Hf₂Be₂In(221) slab (P4/mbm, tetragonal) | r2SCAN meta-GGA | surface energy γ: 2.22 J/m^2
NaZnP (P6₃/mmc, hexagonal) | DD-r2SCANH with spin-orbit coupling | DD-r²SCANH direct–fundamental gap difference Eg,dir − Eg: 0.00 eV
PbMg(BO3)2 (R-3) | HSE06 hybrid DFT | calculated band-gap energy: 3.67 eV
MgPdZn₂ (I4/mmm, tetragonal) | r2SCAN+rVV10 | enthalpy of formation: -0.43 eV atom⁻¹